Simulation summary

According to r2SCAN+rVV10, the reaction [CH3O3S]* + Hf(NMe2)4 → NMe2* + [CH3O3S]Hf(NMe2)3 (Hf(NMe2)4 = tetrakis(dimethylamido)hafnium) at a full inhibitor layer of methanesulfonic acid (bound by MeSO3H + OH* → CH3SO3* + H2O; 3.4 per nm²) on amorphous SiO2 with 4.1 OH/nm² (A = 1.45 nm² per cell) (remark: an unconfirmed saddle; one patch of a glass that a learned potential made; the slab has a lower form) has a q_Bader of the reacting Si atom at the transition state of 3.32 e, a q_Bader of the reacting O atom at the transition state of -1.54 e, a q_Bader of the reacting Hf atom at the transition state of 2.45 e and a q_Bader of the reacting N atom at the transition state of -1.23 e.